Calculated properties

r²SCAN gives a (10-11) slab of Rh2Bi3 (space group P63/mmc) a surface energy of 0.64 J/m². r²SCAN+rVV10 predicts that a (2-1-12) slab of SrSiTeO6 (space group P312) has a surface energy of 1.19 J/m². r²SCAN predicts that a (100) slab of Ti (space group Pm-3n) (remark: perhaps lowered by a distortion) has a surface energy of 1.70 J/m². Experiment gives Ti (P63/mmc) a mean surface energy of 1.7 J/m². r²SCAN gives the (001) surface of ZrTi2Ge (space group P42/n) a surface energy of 1.89 J/m². r²SCAN predicts that a (111) slab of Zr4IrCu (space group I422) has a surface energy of 1.94 J/m². r²SCAN predicts that a (010) slab of Ba3ZnO4 (space group Pnma) has a surface energy of 0.52 J/m². r²SCAN predicts that a (20-1) slab of SrZnAl (space group C2/m) has a surface energy of 0.56 J/m². r²SCAN gives a (210) slab of Y2In3 (space group P4/mbm) a surface energy of 0.99 J/m².